| Crystal | Space group | System | Functional | Remark | Isotropic part of the ⁴⁷Ti hyperfine tensor [MHz] |
|---|---|---|---|---|---|
| wurtzite AlN | P6<sub>3</sub>mc, hexagonal | O<sub>N</sub>–Ti<sub>Al</sub> center, charge +1, spin 1/2, about Cs symmetry, nucleus: Ti with 3 N at 1.94 to 2.07 Å and 1 O at 2.10 Å, part of the defect and with the most spin | HSE06 | transition-metal guests' couplings missed their lab check; much of the isotropic part may be the PAW potential's error; the orbital term is left out, and may be large | 40.8 |